DFT results

compound  space group  system  theory  remark  result
zincblende indium arsenide  F-43m  Na replacing In (Na_In)  r²SCAN+rVV10 with HSE06 band edges  spin-orbit coupling matters here, and is left out; may be too deep; only probably shallow; this method missed its lab check  charge-state transition level (0/-1) referenced to the VBM 0.13 eV; charge-state transition level (0/-1) under the CBM 0.29 eV
tetragonal zirconia  -  Re replacing Zr (Re_Zr)  hybrid DFT (HSE06)  spin-orbit coupling matters here, and is left out; less sure for a partly filled d or f shell; the host's gap may be too narrow  charge-state transition level (0/-1) referenced to the VBM 4.48 eV; charge-state transition level (0/-1) under the CBM 1.26 eV
Na on W's site in free-standing monolayer 2H-WSe2  -  -  r²SCAN+rVV10  such values missed their lab check  charge-state transition level (+1/0) referenced to the VBM 0.02 eV; charge-state transition level (+1/0) under the CBM 1.68 eV; defect level ε(+1/0) with respect to the vacuum level -5.32 eV; charge-state transition level (0/-1) referenced to the VBM 0.84 eV; charge-state transition level (0/-1) under the CBM 0.86 eV; defect level ε(0/-1) with respect to the vacuum level -4.51 eV
wurtzite beryllium oxide  P6_3mc  Ge replacing Be (Ge_Be)  r²SCAN with HSE06 band edges  a charge may not be stable; the host's gap may be too narrow  charge-state transition level (+1/0) referenced to the VBM 5.03 eV; charge-state transition level (+1/0) under the CBM 4.54 eV
hexagonal lanthanum oxide  -  vacancy-N pair (V_O–N_O), most favourable atomic arrangement for each defect charge  DD-r²SCAN  its two charges lie on unlike sites or axes; not checked against measurements  charge-state transition level (+1/0) referenced to the VBM 4.28 eV; pressure coefficient of the energy separation from the VBM up to the (+1/0) level 14 meV/GPa; pressure derivative of the (+1/0) level depth below the conduction-band minimum -11 meV/GPa
beta-silicon carbide  -  interstitial C (C_i), most favourable atomic arrangement for each defect charge  DD-r²SCAN  the spin is unsure; not checked against measurements  charge-state transition level (+1/0) referenced to the VBM 1.77 eV; pressure coefficient of the energy separation from the VBM up to the (+1/0) level 8 meV/GPa; pressure derivative of the (+1/0) level depth below the conduction-band minimum -10 meV/GPa
cubic yttrium oxide  Ia-3  Zn replacing Y (Zn_Y), 24d site, 6-fold O coordination, mean distance 2.28 Å  DD-RSH-CAM  the carriers may be the host's own; a charge may not be stable; the host's gap may be too wide; this method missed its lab check  charge-state transition level (-1/-3) referenced to the VBM 6.46 eV; charge-state transition level (-1/-3) under the CBM 0.62 eV
As on S's site in free-standing monolayer 1T-HfS2  -  -  rev-vdW-DF2  such values missed their lab check  charge-state transition level (+2/+1) referenced to the VBM -0.03 eV; charge-state transition level (+2/+1) under the CBM 1.25 eV; defect level ε(+2/+1) with respect to the vacuum level -6.55 eV; charge-state transition level (+1/0) referenced to the VBM 0.24 eV; charge-state transition level (+1/0) under the CBM 0.98 eV; defect level ε(+1/0) with respect to the vacuum level -6.28 eV
alpha-quartz SiO2  P3221  Pd on Si's site, net spin 0 μB at charge -2 and 1 μB at charge -3  HISS  an unsure charge correction; a lower state was found; this method missed its lab check  charge-state transition level (-2/-3) referenced to the VBM 8.57 eV; charge-state transition level (-2/-3) under the CBM 0.41 eV
tetragonal perovskite barium titanate  -  Ru replacing Ti (Ru_Ti)  hybrid DFT (HSE06)  the perfect host is probably unstable at 0 K; less sure for a partly filled d or f shell; the host's gap is unsure  charge-state transition level (+2/+1) referenced to the VBM 0.59 eV; charge-state transition level (+2/+1) under the CBM 2.77 eV; charge-state transition level (+1/0) referenced to the VBM 1.83 eV; charge-state transition level (+1/0) under the CBM 1.54 eV; charge-state transition level (0/-1) referenced to the VBM 2.12 eV; charge-state transition level (0/-1) under the CBM 1.24 eV
alpha-tellurium dioxide  -  Sb replacing Te (Sb_Te)  r²SCAN with HSE06 band edges  the host's gap may be too narrow; this method missed its lab check  charge-state transition level (+1/-1) referenced to the VBM 1.23 eV; charge-state transition level (+1/-1) under the CBM 2.94 eV
an extra Zn atom in amorphous Si3N4  -  mean over cells' lowest sites  HSE06 on r²SCAN geometries  not checked against measurements; a learned potential made the glass; the guest binds to a flaw of the glass in some cells; a charge between them is left out, as it didn't stay on the guest  charge-state transition level (+2/0) referenced to the VBM 1.95 eV
monoclinic HfO2  P21/c  Ti on Hf's site next to interstitial O, in its lowest form at each charge  hybrid DFT (HSE06)  not checked against measurements  charge-state transition level (0/-2) referenced to the VBM 2.39 eV; pressure coefficient of the energy separation from the VBM up to the (0/-2) level -2 meV/GPa; pressure derivative of the (0/-2) level depth below the conduction-band minimum 3 meV/GPa
In substitutional at the Se site of freestanding single-layer InSe  -  -  r²SCAN+rVV10  such values missed their lab check  charge-state transition level (0/-1) referenced to the VBM 1.66 eV; charge-state transition level (0/-1) under the CBM 0.41 eV; defect level ε(0/-1) with respect to the vacuum level -4.61 eV
extra Zn atom in amorphous SiO2 with one OH group per six Si  -  averaged over the lowest-energy site in each cell  r²SCAN+rVV10 on r²SCAN geometries  not checked against measurements; the glass is a bond-switching model  charge-state transition level (+2/0) referenced to the VBM 2.45 eV
α-alumina  -  Se replacing O (Se_O), M_tot = 1 μ_B at q = +1, M_tot = 0 μ_B at q = 0  DD-r²SCAN  one charge is never the lowest (negative U)  charge-state transition level (+1/0) referenced to the VBM 3.32 eV; charge-state transition level (+1/0) under the CBM 6.83 eV
ordered In0.75Al0.25As  P-43m  interstitial P (P_i), chemically ordered alloy  DD-RSH-CAM  a lower state may be missing; spin-orbit coupling matters here, and is left out; a charge may not be stable; this method missed its lab check  charge-state transition level (+3/+1) referenced to the VBM 0.01 eV; charge-state transition level (+3/+1) under the CBM 1.14 eV; charge-state transition level (0/-1) referenced to the VBM 1.11 eV; charge-state transition level (0/-1) under the CBM 0.05 eV
rhombohedral lanthanum aluminate  R-3c  vacancy-vacancy pair (V_O–V_La), most favourable atomic arrangement for each defect charge  DD-r²SCAN  not checked against measurements  charge-state transition level (0/-1) referenced to the VBM 0.98 eV
hawleyite (cadmium sulfide)  -  La replacing Cd (La_Cd)  DD-RSH-CAM + a hydrogenic model with r²SCAN's band mass  less sure for a partly filled d or f shell; this method missed its lab check  charge-state transition level (+1/0) referenced to the VBM 2.65 eV; charge-state transition level (+1/0) under the CBM 0.03 eV
IGZO  P2/m  H-Sn pair (H_i–Sn_Ga), no cation disorder, net spin moment 1 μB in charge state +1 and 0 μB in charge state 0, charge state 0 being a metastable configuration  hybrid DFT (HSE06)  one charge is never the lowest (negative U); the pair isn't bound at some charges  charge-state transition level (+1/0) referenced to the VBM 2.61 eV; charge-state transition level (+1/0) under the CBM 0.41 eV
ordered Hf0.5Zr0.5O2  Cmmm  interstitial C (C_i)  G0W0 from r²SCAN + r²SCAN relaxation energies  a lower state may be missing; the host's gap may be too narrow; not converged with the cell's size; not checked against measurements  charge-state transition level (+2/0) referenced to the VBM 3.41 eV; charge-state transition level (0/-2) referenced to the VBM 3.47 eV
Si adatom on free-standing monolayer 2H-WS2  -  -  r²SCAN+rVV10  such values missed their lab check  charge-state transition level (+2/+1) referenced to the VBM -0.02 eV; charge-state transition level (+2/+1) under the CBM 2.00 eV; defect level ε(+2/+1) with respect to the vacuum level -5.97 eV; charge-state transition level (+1/0) referenced to the VBM 0.74 eV; charge-state transition level (+1/0) under the CBM 1.23 eV; defect level ε(+1/0) with respect to the vacuum level -5.21 eV
interstitial silicon within the layer of free-standing single-layer 2H-MoSe2  -  -  r²SCAN+rVV10 + spin-orbit coupling  the same atoms are lower as another defect; such values missed their lab check  charge-state transition level (+1/0) referenced to the VBM -0.24 eV; charge-state transition level (+1/0) under the CBM 1.70 eV; defect level ε(+1/0) with respect to the vacuum level -5.72 eV; charge-state transition level (0/-1) referenced to the VBM 1.80 eV; charge-state transition level (0/-1) under the CBM -0.34 eV; defect level ε(0/-1) with respect to the vacuum level -3.68 eV
wurtzite gallium nitride  P6_3mc  Cu replacing Ga (Cu_Ga), most favourable atomic arrangement for each defect charge  hybrid DFT (HSE06)  not checked against measurements  charge-state transition level (0/-1) referenced to the VBM 1.03 eV; pressure coefficient of the energy separation from the VBM up to the (0/-1) level 8 meV/GPa; pressure derivative of the (0/-1) level depth below the conduction-band minimum 30 meV/GPa
N on O's site in amorphous In-Zn oxide (In:Zn = 1:5)  -  at an O site originally bonded to Zn at 2.08 Å, Zn at 2.08 Å, In at 2.20 Å, In at 2.31 Å  DFT (r2SCAN)  a learned potential made the glass; not checked against measurements, and a related check on crystals missed; one site in one model  charge-state transition level (+1/-1) referenced to the VBM 0.46 eV
rhombohedral antimony telluride  R-3m  interstitial Al (Al_i)  hybrid DFT (HSE06)  an unsure finite-size correction; a lower state may be missing; spin-orbit coupling matters here, and is left out; a charge may not be stable; this method missed its lab check  charge-state transition level (+3/+1) referenced to the VBM 0.09 eV; charge-state transition level (+3/+1) under the CBM 0.34 eV
Sn on N's site in free-standing monolayer h-BN  -  -  rev-vdW-DF2  such values missed their lab check  charge-state transition level (+1/0) referenced to the VBM 0.68 eV; defect level ε(+1/0) with respect to the vacuum level -5.30 eV; charge-state transition level (0/-1) referenced to the VBM 2.87 eV; defect level ε(0/-1) with respect to the vacuum level -3.10 eV
diamond (carbon)  -  substitutional Be (Be_C), most favourable atomic arrangement for each defect charge  hybrid DFT (HSE06)  the spin is unsure  charge-state transition level (0/-1) referenced to the VBM 1.06 eV; pressure coefficient of the energy separation from the VBM up to the (0/-1) level -1 meV/GPa; pressure derivative of the (0/-1) level depth below the conduction-band minimum 6 meV/GPa
wurtzite zinc oxide  -  vacancy on the Zn sublattice (V_Zn), M_tot = 3 μ_B at q = +1, M_tot = 2 μ_B at q = 0  DD-r²SCAN  -  charge-state transition level (+1/0) referenced to the VBM 0.86 eV; charge-state transition level (+1/0) under the CBM 2.49 eV
wurtzite AlN  P63mc  Sn on Al's site, net spin 0 μB at charge +1 and 1 μB at charge 0  hybrid DFT (HSE06)  one charge is never the lowest (negative U)  charge-state transition level (+1/0) referenced to the VBM 4.70 eV; charge-state transition level (+1/0) under the CBM 0.90 eV
an extra In atom in silicon-rich hydrogenated amorphous silicon nitride (SiN:H) with 13% H  -  mean over cells' lowest sites  HSE06 on r²SCAN geometries  not checked against measurements; the glass is a bond-switching model; a charge between them is left out, as it didn't stay on the guest; inside a band  charge-state transition level (+3/+1) referenced to the VBM -0.01 eV
zincblende gallium arsenide  F-43m  interstitial Si (Si_i)  G0W0 from r²SCAN + r²SCAN relaxation energies  a lower state may be missing; the guest may have taken a host atom's site; spin-orbit coupling matters here, and is left out; not converged with the cell's size; not checked against measurements  charge-state transition level (+2/0) referenced to the VBM 0.95 eV